First-principles data

We ran r²SCAN+SOC on GaAl₃N₂Sb₂ (space group P3m1, No. 156) and found that its density of states within about 0.2 eV of the Fermi level is 0.211 states/eV per atom.

When Hf₃CN₂ (space group Immm, No. 71) is calculated with r2SCAN, the density of states within about 0.2 eV of the Fermi level is 0.245 states/eV per atom.

When IrB (space group P-6m2) is calculated with PBEsol, the density of states within about 0.2 eV of the Fermi level is 0.403 states/eV per atom and the mean Fermi velocity is 4.432 10⁵ m/s.

We ran LDA (VWN) on Ta₃N₂ (space group R3̄c, No. 167) and found that its density of states within about 0.2 eV of the Fermi level is 0.463 states/eV per atom.

We ran r2SCAN on BaAuAgGe₂ (space group I4̄m2, No. 119) and found that its density of states within about 0.2 eV of the Fermi level is 0.349 states/eV per atom, its Drude plasma energy (mean over directions) is 5.246 eV, its Drude plasma energy (in the basal plane) is 4.686 eV, its Drude plasma energy (along c) is 6.218 eV, its resistivity times mean free path, ρλ (mean over directions) is 15.29 10⁻¹⁶ Ω m² and its resistivity times mean free path, ρλ (in the basal plane) is 18.07 10⁻¹⁶ Ω m².

When Ti₂CN (space group Pmmn, No. 59) is calculated with MS0, the density of states within about 0.2 eV of the Fermi level is 0.265 states/eV per atom.

When Zr₂CuAl (space group Pmmm, No. 47) is calculated with MS-B86bl, the density of states within about 0.2 eV of the Fermi level is 0.759 states/eV per atom and the mean Fermi velocity is 4.165 10⁵ m/s.

When Pt₂Ge (space group I4/mmm, No. 139) is calculated with LDA, the density of states within about 0.2 eV of the Fermi level is 0.262 states/eV per atom and the mean Fermi velocity is 10.54 10⁵ m/s.